Computed values

MgCd₃Hg₄Te₈ (space group Pm, monoclinic), bismuth at the mercury position (site 1 of 4), 1 of 8 replaced
functional: DFT-HSE06
calculated widest gap near the Fermi level: 0.796 eV
calculated gap between filled and empty levels: 0.000 eV

HfSbTe₄ (space group C2/m, monoclinic), nanosheet, 1 layer thick
functional: r²SCAN+D3(BJ)
mean distance to the nearest neighbour: 2.901 Å
height between the outermost atoms: 3.530 Å
lattice constant a: 3.942 Å
lattice constant b: 7.329 Å

ZnPbSe₂ (space group P4/mmm, tetragonal)
functional: HISS
calculated band gap: 0.0 eV

MgTaPt2 (space group P4/mmm)
functional: HISS+SOC
density of states within about 0.2 eV of the Fermi level: 0.285 states/eV per atom
mean Fermi velocity: 7.721 10⁵ m/s

MoAl₅ (space group P6₃22, hexagonal), indium at the aluminum position (site 2 of 3), 1 of 30 replaced
functional: DFT (LDA)
remark: doubtful: it includes the strain energy of another functional's geometry
substitution energy: 1.1 eV

BaCaSn (space group Pnma), (001) surface, 9.6 Å film
functional: PET-OMat-S (machine-learned potential)
surface energy: 0.4 J/m²

Ti₂Ni₃PdSi₂Ge₂ (space group C2, monoclinic)
functional: DFT-r2SCAN
formation energy: -0.5 eV per atom

SeS₇ (space group P1, triclinic)
functional: HSE06+D3(BJ)
remark: doubtful
hole mass (harmonic mean over directions): 1.151 m_e

Mn₄FeAl₅ (110) surface (space group P4/mmm, tetragonal), slab thickness = 7.9 Å
functional: DFT-r2SCAN
work function: 4.7 eV

Ti₂SnN (11-20) surface (space group R3m, rhombohedral), slab thickness = 4.6 Å
functional: DFT-HSE06
remark: doubtful: it includes the strain energy of another functional's geometry
surface energy: 1.6 J/m²

PtAuAg₂ (11-20) surface (space group P-6m2, hexagonal), slab thickness = 5.6 Å
functional: DFT-r2SCAN
work function: 4.5 eV

Ta₂MoGa₂ (100) surface (space group P4/mbm, tetragonal), slab thickness = 10.0 Å
functional: DFT-r2SCAN
work function: 4.5 eV